Calculated properties

formula  system  method  average anion displacement during polarization switching, measured against the cations [Å]  effective charge of an anion over its travel [e]
polar Pca2₁ phase of HfO<sub>2</sub> with 3.12 cat.% Ca and 3.12 cat.% W  mechanically free, single SQS configuration Hf<sub>30</sub>CaWO<sub>64</sub>, uniform polarization flip, spacer layers turn polar and polar layers turn into spacers  r2SCAN+rVV10  0.568  -1.95
polar Pca2₁ phase of Hf<sub>0.5</sub>Zr<sub>0.5</sub>O<sub>2</sub> with 3.12 cat.% Sr and compensating vacancies on 1.56% of O sites  uniform switching with polar-spacer interchange, (001) film, ε<sub>biax</sub> = +3%, one quasirandom Zr<sub>16</sub>Hf<sub>15</sub>SrO<sub>63</sub> cell  r2SCAN+rVV10  0.450  -1.82
polar orthorhombic (Pca21) ZrO2 with Ba on 3.12% of the cation sites and Ta on 6.25% of the cation sites  stress-free, one quasi-random Zr29Ta2BaO64 cell, uniform polarization reversal with oxygen crossing the cation planes, through Pbcm  r2SCAN+rVV10  0.696  -2.03
polar orthorhombic (Pca21) ZrO2  (011) film at -2% biaxial strain, uniform polarization reversal through the tetragonal structure  r2SCAN+rVV10  0.601  -1.99